Al3 Ti4 (No. 191) | r²SCAN | absorption of a small sphere in water (400 to 700 nm): 19 μm²/μm³ | absorption of a small sphere in water (700 to 1350 nm): 4.5 μm²/μm³
H14 N4 O6 Ru1 S2 (No. 14) | r²SCAN + SOC | valence spin splitting: 0.00 meV | valence spin splitting coefficient α: 0.00 eV Å | conduction spin splitting: 0.00 meV | conduction spin splitting coefficient α: 0.00 eV Å
Ca1 F6 Sn2 (No. 2) | r²SCAN+rVV10 | mean Bader charge (Ca): 1.71 e | mean Bader charge (Sn): 1.56 e | mean Bader charge (F): -0.80 e
As1 N1 Sr4 Te1 (No. 63) | r²SCAN+rVV10 shifted to the HSE06 gap | refractive index at 589 nm (along a): 2.94 | refractive index at 589 nm (along b): 2.82 | refractive index at 589 nm (along c): 2.97
BaCa2PtO5 (Immm) | r²SCAN | r2SCAN gap without the coupling: 0.31 eV
Na2CrTi2Se6 (P-1) | r²SCAN | other spins edge below the valence band top: 0.37 eV | other spins edge above the conduction band bottom: 0.05 eV
Bi1 Ca3 P1 (No. 11) | r²SCAN shifted to the HSE06 gap + SOC | refractive index at long wavelengths: 3.03 | electronic permittivity: 9.17 | refractive index at 589 nm: 3.52 | birefringence at long wavelengths: 0.079 | birefringence at 589 nm: 0.591 | onset of direct absorption at 1 per μm: 0.96 eV
Ag4 Au2 Sn3 (No. 12) | r²SCAN | colour CIELAB (L*): 85 | colour CIELAB (a*): 1 | colour CIELAB (b*): 1 | colour CIELAB (C*): 1
Al2 O10 Rb2 Si3 (No. 43) | r²SCAN | energy above hull: 14 meV/atom | cohesive energy: 6.03 eV/atom | density: 2.97 g/cm³
WFe2Pt (P4/mmm) | r²SCAN | net magnetic moment: 0.0 μB/atom
Tl2BaThS4 (P2/m) | r²SCAN+rVV10 | hole mass (at 2° from the normal to the ab plane): 0.32 m_e | hole mass (along b): 0.48 m_e | hole mass (at 2° from a): 0.94 m_e
K2PdBr4 (P4/mmm) | r²SCAN+rVV10 | electron mass (in the ab plane): 0.55 m_e | electron mass (along c): 6.0 m_e
Li4 Mn1 O6 W1 (No. 5) | r²SCAN+U | electron mass (at 7° from the normal to the bc plane): 1.8 m_e | electron mass (along b): 2.2 m_e | electron mass (at 7° from c): 2.6 m_e
K3Sc2AlSe6 (C2/m) | r²SCAN + SOC | valence spin splitting: 0.00 meV | valence spin splitting coefficient α: 0.00 eV Å | conduction spin splitting: 0.00 meV | conduction spin splitting coefficient α: 0.00 eV Å
F7 Pb1 Y1 (No. 4) | r²SCAN | theoretical least direct gap: 3.73 eV | theoretical band gap with spin-orbit coupling: 3.76 eV
MgTaMn4 (F-43m) | r²SCAN | largest spin moment within a sphere: 2.63 μB | best other order less best altermagnet: -41 meV per magnetic atom
Rb2 Se4 Sr1 Th1 (No. 10) | r²SCAN+rVV10 | distance to the next valence band: 0.05 eV
Ba2Pd4PtBi3 (P-4m2) | r²SCAN+rVV10 | wavelength (dip in reflectance): 440 nm | reflectance (dip in reflectance): 33 %
Co1 Ir9 Rh2 (No. 123) | r²SCAN | mean Bader charge (Co): 0.62 e | mean Bader charge (Rh): 0.17 e | mean Bader charge (Ir): -0.11 e
Cu1 Rh1 Se2 (No. 11) | r²SCAN | mean electron effective mass: 0.31 m_e
Tl3Mg2MnCl9 (P-3m1) | r²SCAN+U+rVV10 | net magnetic moment: 0.0 μB/atom
Cu1 Fe1 S4 (No. 10) | r²SCAN | mean Bader charge (Cu): 0.67 e | mean Bader charge (Fe): 0.85 e | mean Bader charge (S): -0.38 e
Al7 Ni2 Sc3 (No. 166) | r²SCAN | interband ε2 (0.5 eV): 53 | interband ε2 (0.75 eV): 28 | interband ε2 (1 eV): 20 | interband ε2 (1.25 eV): 19 | interband ε2 (1.5 eV): 21 | interband ε2 (2 eV): 23
Al1 Be1 H1 O5 Si1 (No. 14) | r²SCAN | elastic constant (C44): 109 GPa | elastic constant (C55): 115 GPa | elastic constant (C66): 82.7 GPa | elastic constant (C15): 16.8 GPa | elastic constant (C25): 16.3 GPa | elastic constant (C35): -10.3 GPa
Al1 Co1 Ti1 (No. 189) | r²SCAN | bulk modulus: 149 GPa
Cu1 O5 S2 (No. 15) | r²SCAN+rVV10 | mean Bader basin volume (Cu): 10.6 Å³ | mean Bader basin volume (S): 12.6 Å³ | mean Bader basin volume (O): 14.4 Å³
C2 Mn2 Sc1 (No. 70) | r²SCAN | shear modulus: 80.9 GPa | Young's modulus: 215 GPa | Poisson ratio: 0.33 | density: 5.52 g/cm³ | hydrostatic bulk modulus: 204 GPa | universal anisotropy index: 0.67
thallium(I) hexachloroosmate(IV) (No. 139) | r²SCAN+rVV10 | hole mass (in the ab plane): 2.3 m_e
Mo5 Ta3 (No. 10) | r²SCAN | states at the Fermi level per eV per atom of its element (Ta 5d): 0.40 | states at the Fermi level per eV per atom of its element (Mo 4d): 0.39
C12H24Ca2CoN6O24 (No. 2) | r²SCAN+U+rVV10 | distance to the next valence band of its spin: 0.33 eV | distance to the valence top of the other spin: 0.35 eV
K2 O4 Ta1 Tl1 (No. 42) | r²SCAN | volume: 22 Å³/atom
Ga1 Sn2 Sr3 (No. 62) | r²SCAN | formation energy: -0.7 eV/atom